Simulation summary

When K2NaLiAu4S4 [Imm2] is calculated with HSE06 hybrid DFT (remark: doubtful: it includes the strain energy of another functional's geometry), the energy relative to the composition-weighted average of KNaAu2S2 and KLiAu2S2 in their Amm2 forms is -2.685 meV/atom.